| crystal | symmetry | case | method | remark | result |
|---|---|---|---|---|---|
| 4H-SiC | P63mc | As on Si's site next to Ti on Si's site, 4H polytype, charge 0, spin 1/2, on the hexagonal site of Si and the quasi-cubic site of Si, about Cs symmetry, nucleus: Ti with 4 C at 2.01 to 2.13 Å, part of the defect and with the most spin | HSE06 hybrid DFT | transition-metal guests' couplings missed their lab check; much of the isotropic part may be the PAW potential's error; the orbital term is left out, and may be large | ⁴⁷Ti Fermi contact term a_iso 29.3 MHz |
| m-hafnium oxide | - | complex of N at an interstitial site and a Ti atom occupying a Hf lattice site, charge 0, spin 1/2, about C1 symmetry, nucleus: Ti with 7 O at 1.94 to 2.54 Å and 1 N at 2.04 Å, part of the defect, 2.04 Å from the atom with the most spin | DD-PBE0 on HSE06 geometries | transition-metal guests' couplings missed their lab check; this charge is never the stable one; much of the isotropic part may be the PAW potential's error; the orbital term is left out, and may be large | ⁴⁷Ti Fermi contact term a_iso 1.94 MHz |
| anatase titanium dioxide | I4₁/amd | complex of a N atom occupying an O lattice site and a F atom occupying an O lattice site, charge +1, spin 1/2, about Cs symmetry, nucleus: Ti with 4 O at 1.81 to 1.98 Å, 1 N at 2.05 Å and 1 F at 2.12 Å, 2.05 Å from the atom with the most spin | r²SCAN on HSE06 geometries | this charge is never the stable one; in a test radical the isotropic part was over 25% off the all-electron value | ⁴⁷Ti Fermi contact term a_iso 6.59 MHz; dipolar hyperfine constant T for ⁴⁷Ti (A∥ = a_iso + 2T) 0.42 MHz |
| HfZrO4 | Pc | Ti on Hf's site next to Y on Zr's site, polar orthorhombic phase, Hf and Zr in alternate (001) planes, charge 0, spin 1/2, about C1 symmetry, nucleus: Ti with 7 O at 1.93 to 2.29 Å, part of the defect, 2.03 Å from the atom with the most spin | DD-PBE0 on HSE06 geometries | transition-metal guests' couplings missed their lab check; a lower, rearranged state exists; much of the isotropic part may be the PAW potential's error; the orbital term is left out, and may be large | ⁴⁷Ti Fermi contact term a_iso 3.78 MHz |